Simulation summary

Formula; Space group; Theory; Remark; Energy of mixing from In5Ga3Te8 and In5Al3Te8 in the C2 structure [meV/atom]
indium aluminum gallium telluride In5Al2GaTe8; C2, no. 5; PET-OMat-S (machine-learned potential); doubtful: the cell and its end members may not have kept one structure; -37.44
indium aluminum gallium telluride In5AlGa2Te8; C2, no. 5; r2SCAN0; doubtful: it includes the strain energy of another functional's geometry; 36.11